Ge(100)-(2×1):H (one H per dimer atom) with 3.1 O per nm² adsorbed, 1.28 nm² cell / r2SCAN+rVV10 (remark: a rebuilt layer, which a real surface needn't reach; from a provisional projection) / mean ICOHP of the intact Ge–Ge back bonds before modification, for surface Ge bonded to 2 O of the added atoms: -5.22 eV / final-state average ICOHP of the unbroken back bonds to Ge of surface Ge atoms having 2 added O neighbours: -5.30 eV